First-principles data

Q: What does HSE06@PBE give for hexagonal Al$_2$GaInN$_4$ (space group P-6m2) (at p = 2 GPa)?
A: The theoretical smallest direct gap is 2.986 eV.

Q: What does DFT-LDA give for hafnium zirconate (space group P-3m1, #164)?
A: The theoretical smallest direct gap is 4.312 eV.

Task: estimate the GGA-PBEsol result for BaCeNaO$_6$Sb (space group #216) (ε_[111] = -0.5%, uniaxial).
Answer: theoretical smallest direct gap 2.069 eV

Q: What does GW (G0W0@PBE) give for rock-salt caesium fluoride (space group Fm-3m, #225) (at 4 GPa)?
A: The theoretical smallest direct gap is 8.298 eV.

Q: What does HSE06@PBE give for HfSn<sub>2</sub>SiO<sub>8</sub> (space group Cmmm, #65) (-1.5% biaxial strain in the (001) plane)?
A: The theoretical smallest direct gap is 4.272 eV.

Q: What does PBEsol0 give for silicon dicarbide (space group P-3m1, #164) (+0.5% biaxial strain in the (0001) plane)?
A: The theoretical smallest direct gap is 3.793 eV.

Q: What does HSE give for B1 lithium chloride (+1% uniaxial strain along [111])?
A: The theoretical smallest direct gap is 7.575 eV.
As measured, unstrained LiCl (Fm-3m) has a band gap of 9.5 eV (approximate, exciton absorption not clearly separated, optical absorption).

Task: estimate the GW (G0W0@PBE) result for Nowotny–Juza lithium zinc phosphide (+1% uniaxial strain along [001], other dimensions held).
Answer: theoretical smallest direct gap 2.399 eV

Task: estimate the GW (G0W0@PBE) result for SnGe<sub>3</sub>SSe<sub>3</sub> (space group Pm, #6) (+3.6% uniaxial strain along [010]).
Answer: theoretical smallest direct gap 1.049 eV

Q: What does GGA-PBE give for NaBaZrBiO<sub>6</sub> (space group F-43m, #216) (+2.4% biaxial strain in the (001) plane) (remark: doubtful)?
A: The theoretical smallest direct gap is 0.944 eV.

Q: What does GW (G0W0@PBE) give for ScInGa<sub>2</sub>O<sub>6</sub> (space group R3, #146)?
A: The theoretical smallest direct gap is 4.061 eV.

Task: estimate the HSE result for Hf<sub>2</sub>N<sub>2</sub>O (space group C2/c, #15).
Answer: theoretical smallest direct gap 3.268 eV

Q: What does PBE0@PBE give for BaSiO3 (space group Amm2) (+2% biaxial strain in the (001) plane)?
A: The theoretical smallest direct gap is 5.725 eV.

Task: estimate the B3LYP result for GaAlN<sub>2</sub> (space group P3m1, #156) (+3% biaxial strain in the (0001) plane, other dimensions held).
Answer: theoretical smallest direct gap 4.123 eV

Q: What does HSE06@PBE give for TeMoO<sub>6</sub> (space group P4/mbm, #127)?
A: The theoretical smallest direct gap is 1.946 eV.

Q: What does SCAN give for SnGeO<sub>2</sub> (space group P4/nmm, #129) (+3% biaxial strain in the (001) plane)?
A: The theoretical smallest direct gap is 2.122 eV.

Task: estimate the GGA-PBE result for MoCr<sub>2</sub>Si<sub>6</sub> (space group C222, #21) (+0.5% biaxial strain in the (001) plane).
Answer: theoretical smallest direct gap 0.393 eV

Task: estimate the HSE result for PbBaZr<sub>2</sub>O<sub>6</sub> (space group P4/mmm, #123) (+2% uniaxial strain along [100], other dimensions held).
Answer: theoretical smallest direct gap 4.686 eV

Task: estimate the DFT-LDA result for SnSi<sub>5</sub> (space group P3m1, #156) (remark: doubtful: the gap is so narrow that the bands may be crossed or inverted).
Answer: theoretical smallest direct gap 0.551 eV

Task: estimate the DFT-LDA result for hexagonal lanthanum sesquioxide (space group P-3m1, #164) (-1% uniaxial strain along [0001]).
Answer: theoretical smallest direct gap 3.820 eV
In the lab, La2O3 (C-form, Ia-3) shows an optical gap of 5.6 eV (film, onset of strong absorption, UV absorption edge).

Q: What does GGA-PBE give for a sheet of V2O5 (+3% uniaxial strain along a shortest lattice vector)?
A: The theoretical smallest direct gap is 2.316 eV.

Task: estimate the HSE06@PBE result for Pb<sub>3</sub>Zn<sub>3</sub>Sb<sub>2</sub>WO<sub>14</sub> (space group P321, #150).
Answer: theoretical smallest direct gap 3.743 eV

Task: estimate the LDA+U result for Pb2ZrTiO6 (space group P4mm).
Answer: theoretical smallest direct gap 2.776 eV

Q: What does r2SCAN+rVV10 give for rock-salt lithium fluoride?
A: The theoretical smallest direct gap is 10.38 eV.
Measurements on LiF (Fm-3m) find a band gap of 13.6 eV (direct).